Computed values

When C$_{5}$H$_{16}$N$_{2}$O$_{10}$P$_{2}$ [P-1, triclinic] (at a pressure of 2 GPa) is calculated with rVV10, the maximum distance from O to its first-shell neighbors is 1.668 Å and the volume change is -5.753 %. When CsNa$_{2}$OSe$_{3}$Ta [Cm, monoclinic] (at a pressure of 2 GPa) is calculated with DFT-HSE06, the maximum distance from O to its first-shell neighbors is 1.781 Å and the volume change is -10.12 %. When MnSeO4 [Cmcm] (-2.25% biaxial strain in the (001) plane) is calculated with DFT-r2SCAN, the maximum distance from O to its first-shell neighbors is 1.674 Å and the strain component in the direction normal to (001) is 2.585 %. We ran DFT-r2SCAN on OTa$_{6}$ [C2/m, monoclinic] (at a pressure of 3 GPa) and found that its maximum distance from O to its first-shell neighbors is 2.319 Å and its volume change is -1.327 %. We ran DFT-HSE06 on O$_{2}$Sc [C2/m, monoclinic] (+1.2% equibiaxial strain in (001)) and found that its maximum distance from O to its first-shell neighbors is 2.147 Å and its strain component in the direction normal to (001) is -1.148 %. When Ruddlesden-Popper Ca$_{3}$O$_{7}$Ti$_{2}$ (at a pressure of 20 GPa) is calculated with DFT-r2SCAN, the maximum distance from O to its first-shell neighbors is 1.924 Å and the volume change is -9.403 %. When Ba2MnP2O8 [C2/m] (+0.8% biaxial strain in the (001) plane) is calculated with DFT-HSE06, the maximum distance from O to its first-shell neighbors is 1.555 Å and the strain component in the direction normal to (001) is -0.579 %. We ran HSE06+D3 on O$_{2}$S [Aea2, orthorhombic] and found that its maximum distance from O to its first-shell neighbors is 1.423 Å.